DFT results

Task: estimate the AM05 result for UCuP₂ (I4/mmm).
Answer: electronic DOS in a window of about ±0.2 eV centered on the Fermi energy 1.342 states/eV per atom, spin polarization near EF 59.94 % and largest local spin magnetic moment μ_spin 1.432 μ_B

Q: What does PBEsol give for V₅NiSi₂ (P4̄m2)?
A: The electronic DOS in a window of about ±0.2 eV centered on the Fermi energy is 1.083 states/eV per atom, the Hill-averaged shear modulus GH is 86.82 GPa, the E_VRH is 229.0 GPa, the elastic tensor component C11 is 296.1 GPa, the elastic tensor component C12 is 196.5 GPa and the elastic tensor component C13 is 124.0 GPa.

Task: estimate the BLYP result for RuNi3Co2 (P3m1).
Answer: electronic DOS in a window of about ±0.2 eV centered on the Fermi energy 1.426 states/eV per atom, spin polarization near EF -47.17 % and largest local spin magnetic moment μ_spin 1.740 μ_B

Task: estimate the PBEsol result for Nb₂NiAl₃ (R3̄m).
Answer: electronic DOS in a window of about ±0.2 eV centered on the Fermi energy 0.628 states/eV per atom, Hill-averaged shear modulus GH 112.6 GPa, E_VRH 276.3 GPa, elastic tensor component C11 316.5 GPa, elastic tensor component C12 72.17 GPa and elastic tensor component C13 105.8 GPa

Q: What does rSCAN give for Ti₂WAl₂ (C2/m) ((001)-plane biaxial strain: -1.2%)?
A: The electronic DOS in a window of about ±0.2 eV centered on the Fermi energy is 0.622 states/eV per atom.

Q: What does r²SCAN+SOC give for Sc2Pd2Pb (P4/mbm) (+3% biaxial strain in the (110) plane)?
A: The electronic DOS in a window of about ±0.2 eV centered on the Fermi energy is 0.566 states/eV per atom.

In the lab, TiFeO3 (ilmenite, R-3) shows an ordered moment of 4 μB (for Fe).
Task: estimate the r2SCAN result for TiFeO₃ (Pm3̄m).
Answer: electronic DOS in a window of about ±0.2 eV centered on the Fermi energy 0.829 states/eV per atom, spin polarization near EF 58.42 % and largest local spin magnetic moment μ_spin 3.242 μ_B

Task: estimate the PBEsol result for Co₃CuO (Pm3̄m).
Answer: electronic DOS in a window of about ±0.2 eV centered on the Fermi energy 1.284 states/eV per atom, spin polarization near EF -87.04 %, Hill-averaged shear modulus GH 90.45 GPa, E_VRH 237.8 GPa, elastic tensor component C11 378.4 GPa and elastic tensor component C12 131.8 GPa

Task: estimate the PBEsol result for InPSTe₂ (Imm2) (pressure: 2 GPa).
Answer: electronic DOS in a window of about ±0.2 eV centered on the Fermi energy 0.427 states/eV per atom

Task: estimate the LDA result for Mg₂La₂Sb₂As (I4/mmm).
Answer: electronic DOS in a window of about ±0.2 eV centered on the Fermi energy 0.374 states/eV per atom

Task: estimate the r²SCAN+rVV10 result for PdNi₂In (I4̄m2).
Answer: electronic DOS in a window of about ±0.2 eV centered on the Fermi energy 1.229 states/eV per atom and mean carrier speed at the Fermi energy 2.179 10⁵ m/s

Q: What does r2SCAN give for HfCr₃C₂N₂ (C2/m)?
A: The electronic DOS in a window of about ±0.2 eV centered on the Fermi energy is 0.393 states/eV per atom.

Q: What does PBEsol give for Pd₈Cu (I4/mmm)?
A: The electronic DOS in a window of about ±0.2 eV centered on the Fermi energy is 1.642 states/eV per atom, the Hill-averaged shear modulus GH is 61.71 GPa, the E_VRH is 167.9 GPa, the elastic tensor component C11 is 302.1 GPa, the elastic tensor component C12 is 122.5 GPa and the elastic tensor component C13 is 177.7 GPa.

Task: estimate the r²SCAN+D3(BJ) result for SbSe (Imm2) ((010)-plane biaxial strain: -3%).
Answer: electronic DOS in a window of about ±0.2 eV centered on the Fermi energy 0.068 states/eV per atom, total energy per atom referenced to zero strain 21.69 meV atom⁻¹ and mean in-plane stress (negative in compression) -4.427 GPa

Task: estimate the HISS result for SrPd₂Si₂ (P4/nmm).
Answer: electronic DOS in a window of about ±0.2 eV centered on the Fermi energy 0.331 states/eV per atom

Q: What does PBEsol give for Ta₂WMo₆ (C2/m) (uniaxial strain ε = -1% along [001])?
A: The electronic DOS in a window of about ±0.2 eV centered on the Fermi energy is 0.505 states/eV per atom, the total energy per atom referenced to zero strain is 1.642 meV atom⁻¹ and the longitudinal stress in uniaxial tension (+) or compression (−) is -3.232 GPa.

Task: estimate the PBEsol result for CoMn2Ni6 (C2/m) (on the lattice of CoPd2Ni6).
Answer: electronic DOS in a window of about ±0.2 eV centered on the Fermi energy 1.327 states/eV per atom, spin polarization near EF -22.99 % and largest local spin magnetic moment μ_spin 3.109 μ_B

Q: What does LDA give for MnCo₂Pt₅ (Cmmm)?
A: The electronic DOS in a window of about ±0.2 eV centered on the Fermi energy is 1.199 states/eV per atom, the spin polarization near EF is -4.54 % and the largest local spin magnetic moment μ_spin is 3.220 μ_B.

Q: What does r2SCAN give for Ta₂FeCo₂ (Immm)?
A: The electronic DOS in a window of about ±0.2 eV centered on the Fermi energy is 0.971 states/eV per atom, the spin polarization near EF is -14.79 % and the largest local spin magnetic moment μ_spin is 2.511 μ_B.

Q: What does PBEsol give for MgHf2B6 (P6/mmm)?
A: The electronic DOS in a window of about ±0.2 eV centered on the Fermi energy is 0.160 states/eV per atom.

Task: estimate the PBEsol result for Nb₂Se₃ (P2₁/m).
Answer: electronic DOS in a window of about ±0.2 eV centered on the Fermi energy 0.441 states/eV per atom

Q: What does OFR2 give for Fe₅Si (P6̄2m)?
A: The electronic DOS in a window of about ±0.2 eV centered on the Fermi energy is 1.089 states/eV per atom, the spin polarization near EF is 33.78 % and the largest local spin magnetic moment μ_spin is 1.204 μ_B.

Task: estimate the LDA result for Cr₂NbTe₆ (P3̄1m) (remark: not the ground state).
Answer: electronic DOS in a window of about ±0.2 eV centered on the Fermi energy 0.611 states/eV per atom, spin polarization near EF 8.32 % and largest local spin magnetic moment μ_spin 2.128 μ_B

Q: What does r2SCAN give for RbSiTe₂ (I4/mcm)?
A: The electronic DOS in a window of about ±0.2 eV centered on the Fermi energy is 0.292 states/eV per atom.